Calculated properties

compound; case; theory; remark; quadrupole coupling C_Q of ¹⁷O [MHz]; field-gradient asymmetry η
low-density amorphous structure of InGaZnO4 at 5.24 grams per cubic centimetre; "O atom (bonded to 2 In and 2 Zn; 3.37 Å from the defect) at interstitial H (charge +1; as a hydroxyl; nearest metals Zn at 2.5 Å, Zn at 2.6 Å, Zn at 2.6 Å, In at 2.7 Å and In at 3.2 Å)"; DFT-r2SCAN; "such values missed their lab check; a learned potential made the glass; includes a lasting rearrangement of the glass"; -1.65; 0.65